Simulation summary

We ran LAK on r2SCAN geometries on P63mc ZnO containing 2.6×10²¹ cm⁻³ of H_O substitutional defects (6.25% of O sites) (periodic array of neutral dopants, at the undoped r2SCAN lattice, site symmetry 3m, no spin-orbit coupling) (remark: not checked against measurements; another form is close in energy, and other methods may prefer it; the mass is rough, as the band is strongly mixed) and found that its folding-corrected band slope dE/dk at the Fermi surface relative to the undoped band's is 0.51. When P63mc ZnO containing 2.6×10²¹ cm⁻³ of Ga_Zn substitutional defects (6.25% of Zn sites) (periodic array of neutral dopants, at the undoped r2SCAN lattice, no spin-orbit coupling) is calculated with r²SCAN (remark: not checked against measurements), the folding-corrected band slope dE/dk at the Fermi surface relative to the undoped band's is 1, the spectral weight of the unfolded band at the Fermi surface is 97 %, the proportion of the band's wavefunction weight on Ga sites at E = EF is 5.0 % and the contribution of the replaced host atom to the band at the Fermi surface before doping is 2.6 %. When heavily bromine-doped β-Ga2O3 (C2/m) with dopants occupying 5.56% of the oxygen sites (3.2×10²¹ atoms/cm³) (periodic array of neutral dopants, site beside 3 Ga (1 of them tetrahedral), at the undoped r2SCAN lattice, no spin-orbit coupling) is calculated with r²SCAN (remark: not checked against measurements; forms that distort the whole host were lower), the folding-corrected band slope dE/dk at the Fermi surface relative to the undoped band's is 0.90, the spectral weight of the unfolded band at the Fermi surface is 75 %, the proportion of the band's wavefunction weight on Br sites at E = EF is 2.2 % and the contribution of the replaced host atom to the band at the Fermi surface before doping is 3.3 %. We ran r²SCAN on Te-substituted InP (F-43m, 3.12% Te occupancy on the P site, 6.1×10²⁰ cm⁻³) (periodic array of neutral dopants, at the undoped r2SCAN+rVV10 lattice, no spin-orbit coupling) (remark: not checked against measurements) and found that its folding-corrected band slope dE/dk at the Fermi surface relative to the undoped band's is 1, its spectral weight of the unfolded band at the Fermi surface is 99 %, its proportion of the band's wavefunction weight on Te sites at E = EF is 1.5 % and its contribution of the replaced host atom to the band at the Fermi surface before doping is 1.2 %. When In2O3 (Ia-3) with Al on 1.56% of the In sites (4.8×10²⁰ cm⁻³) (periodic array of neutral dopants, site beside 6 O, at the undoped r2SCAN lattice, site symmetry -3, no spin-orbit coupling) is calculated with r²SCAN (remark: not checked against measurements; another form is close in energy, and other methods may prefer it), the conduction band velocity renormalization v/v_undoped at the nominal Fermi level for one electron per dopant (corrected for Brillouin-zone folding) is 0.99, the conduction-band unfolding weight at the nominal Fermi energy for one electron per impurity is 99 %, the proportion of conduction-band wavefunction weight on Al sites at EF assuming one electron per dopant is 0.2 % and the CB weight on replaced host atom (undoped, at EF for n = N_dopant) is 0.9 %. When Ga-substituted 3C-SiC (F-43m, 1.56% of the Si sublattice, dopant concentration 7.6×10²⁰ cm⁻³) (periodic array of neutral dopants, at the undoped r2SCAN lattice, no spin-orbit coupling) is calculated with LAK on r2SCAN geometries (remark: not checked against measurements), the folding-corrected band slope dE/dk at the Fermi surface relative to the undoped band's is 0.86, the spectral weight of the unfolded band at the Fermi surface is 73 %, the proportion of the band's wavefunction weight on Ga sites at E = EF is 5.3 % and the contribution of the replaced host atom to the band at the Fermi surface before doping is 0.4 %. We ran HSE06 on r2SCAN geometries on R3m InGaZnO4 with 11.1% of the Ga atoms replaced by Ta (1.4×10²¹ cm⁻³) (crystal with Ga and Zn in separate layers, periodic array of neutral dopants, at the undoped r2SCAN lattice, no spin-orbit coupling) (remark: not checked against measurements) and found that its folding-corrected band slope dE/dk at the Fermi surface relative to the undoped band's is 1.02, its spectral weight of the unfolded band at the Fermi surface is 95 %, its proportion of the band's wavefunction weight on Ta sites at E = EF is 2.1 % and its contribution of the replaced host atom to the band at the Fermi surface before doping is 2.1 %. We ran r²SCAN on GaAs (F-43m) with Si on 1.56% of the As sites (3.4×10²⁰ cm⁻³) (periodic array of neutral dopants, at the undoped r2SCAN lattice, no spin-orbit coupling) (remark: not checked against measurements) and found that its folding-corrected band slope dE/dk at the Fermi surface relative to the undoped band's is 0.98, its spectral weight of the unfolded band at the Fermi surface is 93 %, its proportion of the band's wavefunction weight on Si sites at E = EF is 2.9 % and its contribution of the replaced host atom to the band at the Fermi surface before doping is 1.1 %.